Calculated properties

niobium monocarbide (NbC) [P6₃/mmc, No. 194]
functional: PBE
density of states within about 0.4 eV of the Fermi level: 0.487 states/eV per atom